[SevenNet-l3i5 (machine-learned potential)] IrSc₂ [Fd3̄m, #227], iridium-site ruthenium, 1 in 8: substitution energy E_sub = 1.07 eV
[r2SCAN+D3(BJ)] chalcopyrite SnCdP₂, cadmium-site mercury, 1 in 8: substitution energy E_sub = 0.64 eV
[WC] Al₄Ag [I4/mmm, #139], silver-site palladium, 1 in 5 (remark: doubtful: it includes the strain energy of another functional's geometry): substitution energy E_sub = -1.50 eV
[r2SCAN] NbHfK₂O₆ [Fm3̄m, #225], potassium-site cesium, 1 in 8: substitution energy E_sub = 1.21 eV
[mBEEF] In2Ga5P6As [P1], Al substituting for In (next to 2 As and 2 P), 1 in 4 (remark: doubtful: it includes the strain energy of another functional's geometry): substitution energy E_sub = -0.99 eV
[SCAN+rVV10] AlCo₂Si₂ [P3̄m1, #164], aluminum-site platinum, 1 in 6 (remark: doubtful: it includes the strain energy of another functional's geometry): substitution energy E_sub = 1.56 eV
[PBEsol] Ag₃NO₃Se [R3c, #161], nitrogen-site germanium, 1 in 4: substitution energy E_sub = -0.40 eV
[r2SCAN+D3(BJ)] Ca₃SiO [Imma, #74], calcium-site tantalum (10-fold site), 1 in 18 (remark: doubtful: it includes the strain energy of another functional's geometry): substitution energy E_sub = 3.80 eV